compound & symmetry & theory & electronic density of states N(E$_{F}$) with SO coupling [per eV per atom] \\
\hline
Pd$_{5}$Au$_{5}$Al$_{2}$ & C2/m & r2SCAN meta-GGA & 0.34 \\